First-principles data

Os2Al3 (space group #139), freestanding 1.76-nm-thick (110)-oriented thin film, 8 atomic layers thick, [1-10] transport direction, T = 300 K
functional: DFT-r2SCAN
remark: not checked against measurements
ballistic conductance per width (Fermi level shifted by -0.2 eV): 14.9 G₀/nm
ballistic conductance per width (Fermi level shifted by -0.1 eV): 13.5 G₀/nm
ballistic conductance per width (Fermi level shifted by +0.1 eV): 9.74 G₀/nm
ballistic conductance per width (Fermi level shifted by +0.2 eV): 8.47 G₀/nm

InAlP2 in space group P-4m2 doped to 6.8×10²⁰ cm⁻³ with Se on the P sublattice (3.12% of sites), ordered alloy, periodically repeated neutral dopants, lattice constants fixed at the undoped r2SCAN values, no SOC
functional: TASK on r²SCAN geometries
remark: not checked against measurements; the sampled k-points may miss some valleys
Fermi level above the conduction band edge (undoped host with as many electrons in jellium): 0.170 eV

amorphous HfO2 film on amorphous InGaZn4O7, In atom (bonded to 4 O at 2.02 to 2.11 Å; 2.4 Å from the defect's centre; 3.8 Å into the amorphous InGaZn4O7 from the interface) at an O vacancy (charge +2; 5.5 Å into the amorphous InGaZn4O7 from the interface) in a stack
functional: r²SCAN ΔSCF on HSE06 geometries
remark: atoms' shifts narrowly missed their lab check; one small model of the interface; includes a wider rearrangement of the stack
core-level In 3d binding-energy shift (relative to the mean line inside the amorphous InGaZn4O7 without the defect): 0.59 eV

a-CaMgSi2O6, reaction Si-O + NH3 → Si-NH2 + H-O of one molecule with one Si-O bond, at the barrier top, for a typical 1.68 Å bond whose attacked Si has 4 O neighbours and whose leaving O has 2 Si and 1 Ca neighbours at 89° and 124° to the bond
functional: r²SCAN+rVV10
remark: a learned potential made the glass; other bonds change too; the highest of 2 saddles
distance from the attacked Si to the leaving O: 2.46 Å
distance from the attacked Si to the molecule's N: 1.88 Å
distance from the molecule's N to the transferred H: 1.02 Å
distance from the leaving O to the transferred H: 1.93 Å